Calculated properties

NaCl-type cadmium(II) sulfide, uniaxial [001] strain of +4.5% / PBEsol+D3(BJ) / E<sub>strain</sub>: 13.40 meV atom⁻¹ / uniaxial stress σ (positive in tension): 4.874 GPa
MgHgGe2As4 (I-4), +1.2% uniaxial strain along [001] / DFT-PBEsol / E<sub>strain</sub>: 0.471 meV atom⁻¹ / uniaxial stress σ (positive in tension): 0.513 GPa
Al<sub>6</sub>Co<sub>4</sub>NbTa (I4/mmm), -0.5% (100) biaxial strain / PET-OMAD-S (machine-learned potential) / E<sub>strain</sub>: 0.598 meV atom⁻¹ / half-trace of the in-plane stress tensor (compression negative): -1.514 GPa
HgMgTe<sub>2</sub> (P-4m2), (001)-plane biaxial strain: +1%, cell clamped out of plane / vdW-DF3-opt1 / E<sub>strain</sub>: 1.741 meV atom⁻¹ / half-trace of the in-plane stress tensor (compression negative): 0.798 GPa
wurtzite InSb (P63mc), +1.8% shear strain between [1-100] and [0001] / DFT-PBEsol / E<sub>strain</sub>: 0.560 meV atom⁻¹ / shear stress: 0.288 GPa
AlAsIn<sub>2</sub>P<sub>2</sub> (I-4m2), +0.8% (001) biaxial strain / PET-OMAD-S+D3(BJ) (machine-learned potential) / E<sub>strain</sub>: 0.801 meV atom⁻¹ / half-trace of the in-plane stress tensor (compression negative): 0.653 GPa
SnTi<sub>2</sub> (P6<sub>3</sub>/mmc), +1.5% (0001) biaxial strain / HSE12 / E<sub>strain</sub>: 8.118 meV atom⁻¹ / half-trace of the in-plane stress tensor (compression negative): 4.777 GPa
27R-carborundum (R3m), uniaxial [1-100] strain of -3% / MEAM (force field) / E<sub>strain</sub>: 10.59 meV atom⁻¹ / uniaxial stress σ (positive in tension): -10.77 GPa
Ca<sub>2</sub>F<sub>8</sub>Sn (C2/m), strained +1.5% in shear between [010] and [001] / SCAN+rVV10 / E<sub>strain</sub>: 0.139 meV atom⁻¹ / shear stress: 0.217 GPa
PdPt<sub>6</sub>Ti (P4/mmm), +1% (001) biaxial strain / MACE-MPA-0 (machine-learned potential) / E<sub>strain</sub>: 2.041 meV atom⁻¹ / half-trace of the in-plane stress tensor (compression negative): 2.058 GPa
Ge<sub>2</sub>N<sub>2</sub>O (Cmc2<sub>1</sub>), uniaxial [010] strain of -2% / BEEF-vdW / E<sub>strain</sub>: 2.598 meV atom⁻¹ / uniaxial stress σ (positive in tension): -2.637 GPa
AgBr<sub>6</sub>Fr<sub>2</sub>Lu (Fm-3m), uniaxial [110] strain of -0.75% / r2SCAN+D3(BJ)-ATM / E<sub>strain</sub>: 0.178 meV atom⁻¹ / uniaxial stress σ (positive in tension): -0.222 GPa